In2S3 in R-3c was studied in DFT-PBE, where its ΔH_f equals -0.53 eV/atom. In experiments on In2S3 (I41/amd), the formation enthalpy is -82.8 kcal/mol (Knudsen mass spectrometry).

Within DFT-r2SCAN, Sr2FeSbO6 in I4/m is found to have a ΔH_f of -2.39 eV/atom.

Within DFT-r2SCAN, RuP2O7 in P21 is found to have a ΔH_f of -1.92 eV/atom.

BiTh3Se4Cl in Pm was studied in HSEsol, where its ΔH_f equals -1.78 eV/atom.

BaBe(BF4)F3 in P21 was studied in DFT-PBE, where its ΔH_f equals -3.33 eV/atom.

Cs2CuF6 in I4/mmm was studied in DFT-PBE, where its ΔH_f equals -1.99 eV/atom.

Within DFT-r2SCAN, SrFe2Al9 in P6/mmm is found to have a ΔH_f of -0.25 eV/atom.

half-Heusler MnPdSb in F-43m was studied in r2SCAN+rVV10, where its ΔH_f equals -0.47 eV/atom.